Computed values

compound & space group & system & method & remark & formation energy from the elements [eV atom⁻¹] \\
\hline
K₂NiCl₅ & I4mm, tetragonal & - & GGA-PBEsol & - & -1.31 \\
ordered Rb₀.₂₅K₁.₇₅O & Imm2, orthorhombic & - & r²SCAN & - & -1.11 \\
Rb₂K₂MgBi₂ & R3̄m, rhombohedral & - & MACE-MPA-0 (machine-learned potential) & - & -0.28 \\
Ca₂SnI₆ & R3̄m, rhombohedral & - & rev-vdW-DF2 & - & -1.59 \\
BaMnSb & P4/nmm & - & LDA & not the ground state & -0.24 \\
Mg₃TaAu₄ & P4/mmm, tetragonal & - & GGA-PBEsol & - & -0.43 \\
Na₂CdGeS₄ & I4̄2m, tetragonal & - & r²SCAN & - & -0.91 \\
RhCu₅ & C2/m, monoclinic & - & PET-OMat-S (machine-learned potential) & - & 0.02 \\
In2Sc3Ga2N7 & I4mm & - & vdW-DF-C09 & doubtful: it includes the strain energy of another functional's geometry & -1.11 \\
La4InGa3O12 & P-1 & - & LDA & doubtful: it includes the strain energy of another functional's geometry & -2.91 \\
AcAgSO₆ & P312, trigonal & - & GGA-PBEsol & - & -1.44 \\
Sr₂BiSbO₂S₃ & P1̄, triclinic & P-1 order with 80% unlike pairs & MACE-MPA-0 (machine-learned potential) & - & -1.61 \\
InAl₅NAs₅ & Pmm2, orthorhombic & - & LDA & doubtful: it includes the strain energy of another functional's geometry & -0.40 \\
CaTi₂In₄ & I4/mmm, tetragonal & - & rev-vdW-DF2 & - & -0.24 \\
GeSb₄S₇ & P3̄m1, trigonal & - & HSE & doubtful: it includes the strain energy of another functional's geometry & -0.14 \\
ordered InSbS₀.₅Te₂.₅ & - & sheet & rev-vdW-DF2 & doubtful: it includes the strain energy of another functional's geometry & -0.15 \\